Compound	Space group	Case	Theory	Result
Ba2RhSe6Zn	Fm-3m, cubic	-	PBEsol+DMFT	maximum PM-phase persistent d-shell moment 0.241 μ_B; max. instantaneous d moment 1.220 μ_B; mass enhancement m*/m 1.074
IrNiSn2Sr	P4/nmm, tetragonal	-	PBEsol+DMFT	maximum PM-phase persistent d-shell moment 0.059 μ_B; max. instantaneous d moment 0.914 μ_B; mass enhancement m*/m 1.097
Co2Rh3V3	Immm, orthorhombic	at 12 GPa	PBEsol+DMFT	maximum PM-phase persistent d-shell moment 0.580 μ_B; max. instantaneous d moment 1.914 μ_B; mass enhancement m*/m 1.431
MnSe3Ta	P2_1/m, monoclinic	at 2 GPa	PBEsol+DMFT	maximum PM-phase persistent d-shell moment 3.695 μ_B; max. instantaneous d moment 3.845 μ_B